Simulation summary

| Formula | Space group | Functional | Formation energy [eV per atom] |
|---|---|---|---|
| Sc4CoAu3 | P4/mmm | r2SCAN | -0.72 |
| Ba5Sr | Cmmm | r2SCAN | -0.02 |
| Rh3PtSn4 | Pm | r2SCAN | -0.53 |
| Nb3V2B6 | Cmmm | r2SCAN | -0.82 |
| FeNi2Ir | P4/mmm | r2SCAN | -0.12 |
| CdFePa2O8 | I-4 | r2SCAN | -2.76 |
| C16H15N3O | P21 | r2SCAN+rVV10 | -0.05 |
| TiFePd4 | Cmmm | r2SCAN | -0.41 |
| Cs2RbPuO5 | Immm | r2SCAN+U | -2.21 |
| NiRh2Sn4 | R-3m | r2SCAN | -0.32 |
| C2H9N4O5P | P-1 | r2SCAN+rVV10 | -0.92 |
| TiRhIn | P-62m | r2SCAN | -0.55 |